## Ba3In2Ge3 [Cmcm]
DFT-r2SCAN results
Ge 4s orbital occupancy per atom: 1.6
band center ε_4s − E_F of occupied Ge states: -7.99 eV
Ge 4p orbital occupancy per atom: 3.5
band center ε_4p − E_F of occupied Ge states: -2.02 eV

## TlGa(SeO4)2 [C2/m]
DFT-r2SCAN results
Ga 4p orbital occupancy per atom: 0.8
gallium 4p band centre (filled states only, valence band top at zero): -5.41 eV
Se 4p orbital occupancy per atom: 1.4
selenium 4p band centre (filled states only, valence band top at zero): -5.51 eV
O 2p orbital occupancy per atom: 4.8
oxygen 2p band centre (filled states only, valence band top at zero): -2.40 eV